Calculated properties

According to PBEsol, a (001) film of CaGaAl2 (slab thickness of about 11 Å, surface indexed in the ordered cell) (remark: doubtful) has an electronic DOS in a window of about ±0.2 eV centered on the Fermi energy of 0.443 states/eV per atom. According to r2SCAN+D3(BJ)-ATM, the (101) surface of ZrV2Ga4 in I4/mmm, No. 139 (12.0 Å thick layer) has an electronic DOS in a window of about ±0.2 eV centered on the Fermi energy of 0.586 states/eV per atom.